Calculated properties

La5Cu2Au5 in No. 12 | r²SCAN | per-atom electron population of the occupied Au(5d) states 9.6 | occupied Au 5d band center relative to the Fermi level -5.04 eV
SrMg4In4 in No. 137 | r²SCAN | reflectance at a wavelength of 450 nm 72 % | reflectance at a wavelength of 550 nm 72 % | reflectance at a wavelength of 633 nm 71 % | reflectance at a wavelength of 650 nm 72 %
C8H22I6N2Pb in No. 14 | r²SCAN+rVV10 | electron effective mass parallel to the layers 0.32 mₑ | density-of-states mass of conduction electrons 0.79 mₑ | effective density of states in the conduction band at 300 K 1.8e+19 per cm³ | energy separation between the two lowest conduction bands 0.32 eV | mh 0.74 mₑ | hole mass mh along the layers 0.49 mₑ
Rb3CrF7 in No. 127 | r²SCAN+U | shear modulus μ 13.9 GPa | Young's modulus of elasticity 36.0 GPa | Poisson ratio (ν) 0.30 | mass density 3.87 g/cc | bulk modulus −V(∂P/∂V) 29.4 GPa | AU 2.6
Cr2RhPt in No. 119 | r²SCAN | plasma energy ħω_p 3.31 eV | square root of the mean-square Fermi velocity 2.36 ×10⁵ m/s | product of resistivity and mean free path 12.0 ×10⁻¹⁶ Ω m² | ħω_p,min 2.29 eV | maximum plasma energy ħω_p 3.71 eV | resistivity × MFP along the best axis 9.82 ×10⁻¹⁶ Ω m²
ZrWIr6 in P-6m2 | r²SCAN | C_abs/V of a small sphere in water (400–700 nm) 7.1 μm²/μm³ | C_abs/V of a small sphere in water (700–1350 nm) 3.4 μm²/μm³
RhSnRuO6 in No. 102 | r²SCAN | B/G 2.38 | speed of sound (longitudinal) 7.33 km s⁻¹ | transverse acoustic velocity 3.80 km s⁻¹ | mean sound speed 4.26 km s⁻¹ | θD 569 K | glass limit of κ_lat 1.7 W/(m K)
C3H12BN in No. 14 | r²SCAN+rVV10 | energy above hull (E_hull) 174 meV per atom | cohesive energy of the solid 3.88 eV/atom | mass density 0.90 g/cc
La2ZnMnO6 in C2/m | r²SCAN+U | B/G 3.56 | speed of sound (longitudinal) 5.84 km s⁻¹ | transverse acoustic velocity 2.64 km s⁻¹ | mean sound speed 2.97 km s⁻¹ | θD 389 K | glass limit of κ_lat 1.2 W/(m K)
CdP4O11 in No. 2 | r²SCAN shifted to the HSE06 gap | energy at which direct absorption first reaches 1 per micrometre 7.24 eV | computed E_onset − Eg 0.78 eV | energy at which direct absorption first reaches 10 per micrometre 8.30 eV | α at 589 nm (direct transitions only) 0.00 per μm | ideal solar cell efficiency for a 0.5 μm thick absorber with direct absorption only 0.0 %
Y5PtAg4 in P4/mmm | r²SCAN | shear modulus μ 31.0 GPa | Young's modulus of elasticity 82.2 GPa | Poisson ratio (ν) 0.33 | mass density 7.65 g/cc | bulk modulus −V(∂P/∂V) 79.4 GPa | AU 0.05
Rb2LiUBr6 in No. 225 | r²SCAN+U | energy above hull (E_hull) 43 meV per atom | mass density 4.24 g/cc
Li4Tb3ErTe8 in No. 166 | r²SCAN+rVV10 (remark: 4f levels left out) | energy above hull (E_hull) 0.0 meV per atom | mass density 6.20 g/cc | formation energy with SOC -1.511 eV/atom
Mg2Au3Al5 in No. 36 | r²SCAN | Fermi-level density of states 0.25 per eV per atom
Y3Pt5Cu2 in No. 127 | r²SCAN | real part of the relative permittivity at 633 nm -7.6 | imaginary part of the dielectric constant at a wavelength of 633 nm 18
Rb2ReI2Cl4 in C2/m | r²SCAN+rVV10 | effective mass of holes at 9° to the ab-plane normal 2.6 mₑ | mh* (∥ b) 3.0 mₑ | hole effective mass at 9° from the a axis 3.6 mₑ
Ca2LaZn2 in No. 63 | r²SCAN | bulk modulus K 31 GPa
La2AgAu4Ge3 in P-4m2 | r²SCAN | average net Bader charge per La atom 1.68 e | average net Bader charge per Ag atom -0.07 e | average net Bader charge per Au atom -0.85 e | average net Bader charge per Ge atom 0.04 e
ordered Ta0.5Nb0.5Ir3 in No. 123 | r²SCAN | average volume per atom 15 Å³/atom
ScRhSn2 in No. 63 | r²SCAN | Vzz(Sn) 13.5 ×10²¹ V/m² | quadrupole asymmetry parameter for tin 0.58
ordered Ba0.75Sr0.25Au in No. 229 | r²SCAN | shear modulus μ 15.7 GPa | Young's modulus of elasticity 41.4 GPa | Poisson ratio (ν) 0.32 | mass density 8.69 g/cc | bulk modulus −V(∂P/∂V) 37.5 GPa | AU 0.08
Gd10C4Cl17 in No. 2 | r²SCAN+rVV10 | ΔHf -2.2 eV/atom
CaZnSiO4·H2O in Cc | r²SCAN | ∂Eg/∂p 51.9 meV/GPa | computed V(dE_g/dV) -4.94 eV | computed V(∂Eg^dir/∂V) -4.94 eV | bulk modulus −V(∂P/∂V) 95.2 GPa
SrIrPdGe2 in No. 129 | r²SCAN | per-atom electron population of the occupied Ge(4p) states 2.9 | occupied Ge 4p band center relative to the Fermi level -3.41 eV